TaNbMnB4 (Imm2)
functional: DFT (r2SCAN)
real permittivity ε′ at 633 nm: 1.3
imaginary part of the dielectric constant at a wavelength of 633 nm: 22